Simulation summary

GGA-PBE run on Ga6P3As2Sb (space group P3m1), neutral Ga vacancy (next to 4 P), 36-atom cell (remark: doubtful: the moment doesn't fit the electron count, so bands are partly filled on this k-mesh) finished: total spin magnetic moment of the cell = 0.556 μ_B, largest on-site spin moment = 0.089 μ_B
GGA-PBE run on wurtzite AlP (10-10), 13.5 Å film finished: calculated energy gap = 1.8 eV [experiment: bulk AlP (F-43m): band gap 2.42 eV (298 K)]
r²SCAN run on ZrSeTe (space group P3m1), sheet, 2 layers finished: work function φ = 5.0 eV
r²SCAN run on Al2YGa2N5 (space group Cm) finished: hole effective mass (harmonic mean over directions) = 0.675 mₑ
GGA-PBEsol run on chalcopyrite InCuSe2 (110) (space group I-42d), 8.3 Å film finished: conduction band minimum below the vacuum level = 4.5 eV [experiment: InCuSe2 (I-42d): electron affinity 4.58 eV]
GGA-PBEsol run on ordered InBr0.5I0.5 (010) (space group Amm2), 9.3 Å film finished: conduction band minimum below the vacuum level = 3.7 eV
HSE06@PBE run on Mg4ZnO5 (space group Immm), (001) surface, 22.6 Å film finished: calculated energy gap = 3.4 eV
GGA-PBE run on monoclinic HfO2 (001) (space group P21/c), 5.2 Å film finished: conduction band minimum below the vacuum level = 2.7 eV [experiment: HfO2 (phase not stated): electron affinity 2.7 eV]
r2SCAN+rVV10 run on MoWS2Se2 (space group P3m1), neutral sulfur-on-selenium antisite defect (site 3 of 4), 36-atom cell, from the pure elements finished: E_form = -0.6 eV
LDA run on Y2O2Te (space group I4/mmm) finished: calculated energy gap = 1.0 eV
r²SCAN run on Sn2GeSi (space group R3m) finished: a = 4.290 Å, unit cell dimension c = 42.05 Å
GGA-PBE run on WVSi4 (010) (space group Cmmm), 3.9 Å film finished: work function φ = 4.5 eV
GGA-PBEsol run on NiSbS (001) (space group P213), 5.9 Å film finished: mean density of states in a window of roughly ±0.2 eV centred on EF = 0.618 states/eV per atom
HSE06@PBE run on Sr2HfSiO6 (space group Fm-3m), (110) surface, 8.2 Å film finished: E_vac − E_VBM = 6.3 eV
HSE06@PBE run on Bi2Sb2Se3S3, two-dimensional structure finished: calculated energy gap = 1.1 eV
HSE06@PBE run on zinc-blende GaP (space group F-43m), (110) surface, 5.8 Å film finished: calculated energy gap = 1.0 eV [experiment: bulk GaP (cubic, F-43m): band gap 2.26 eV (300 K)]
GGA-PBEsol run on Al2GaN3 (space group Cm), mercury atom occupying a gallium lattice site (site 2 of 2), 1 in 6 (remark: doubtful: a missing or small moment may come from starting with too little spin, or none) finished: total spin magnetic moment of the cell = 0.000 μ_B, largest on-site spin moment = 0.000 μ_B
r2SCAN+D3(BJ) run on Cd2AsI (space group P3m1), two-dimensional structure, 2 layers (remark: doubtful) finished: conduction band minimum below the vacuum level = 3.8 eV
r²SCAN run on Al3Cu (space group C2/m) finished: mean density of states in a window of roughly ±0.2 eV centred on EF = 0.332 states/eV per atom
GGA-PBE run on Al2CoRh (space group P4/mmm) finished: a = 2.941 Å, unit cell dimension c = 5.826 Å, crystallographic density Dx = 7.112 g/cm3, nearest-neighbor distance averaged over all atoms = 2.517 Å, shortest interatomic distance d_min = 2.495 Å
GGA-PBEsol run on AuPt3 (space group Pm-3m) (remark: doubtful) finished: mixing enthalpy (reference states: Pt and Au, both in space group Fm-3m) = 60.94 meV/atom
GGA-PBEsol run on Ni2FeBr6 (space group C2/m), two-dimensional structure, 2 layers finished: magnetic moment = 0.9 μ_B/atom
LDA run on B2O3 (space group R-3c), two-dimensional structure, 4 layers finished: conduction band minimum below the vacuum level = 3.0 eV
GGA-PBEsol run on Al4CuRu (100) (space group I422), 8.9 Å film finished: specific surface energy = 1.8 J m-2